Calculated properties

Task: estimate the r2SCAN result for monoclinic lithium tetrachlorogallate [P2₁/c, no. 14].
Answer: bulk modulus B0 10 GPa

Q: What does r2SCAN+rVV10 give for monoclinic Zr₃BiTe [P2₁/m, no. 11]?
A: The bulk modulus B0 is 78 GPa.

Task: estimate the r2SCAN result for tetragonal TaGa₃ [I4/mmm, no. 139].
Answer: bulk modulus B0 144 GPa

Task: estimate the r2SCAN result for hexagonal Ti₂Mn₃Ge [P6₃/mmc, no. 194].
Answer: bulk modulus B0 95 GPa

Task: estimate the r2SCAN+rVV10 result for cubic Mg₄Al₆O₁₃ [I4̄3m, no. 217].
Answer: bulk modulus B0 117 GPa

Q: What does r2SCAN give for orthorhombic ScPt₂Si [Pnma, no. 62]?
A: The bulk modulus B0 is 183 GPa.

Task: estimate the r2SCAN result for AgAsSe [Pnma].
Answer: bulk modulus B0 48 GPa

Task: estimate the r2SCAN result for orthoenstatite-type magnesium metagermanate.
Answer: bulk modulus B0 118 GPa
When MgGeO3 (ilmenite structure, R-3) is measured, the bulk modulus is 187 GPa (isothermal, pressure derivative assumed 4, static compression).